uncovered (111) face of copper, surface Cu atom (bonded to H and 9 Cu; level with the adsorbate-free surface's top heavy atom; one of 6 alike) beside the adsorbed product of the step SiH2* → SiH* + H* (earlier: SiH4 dissociates at its bond to H, then the fragment gives H to the face), adsorption density 1.14 nm⁻²; RPBE ΔSCF on r2SCAN+rVV10 geometries (remark: its lab check passed, but had no case like this; the product may have lower forms); Cu 2p3/2 core-level binding energy relative to EF (calibrated against one experimental peak): 932.69 eV; Cu 2p3/2 BE shift from the substrate signal: -0.12 eV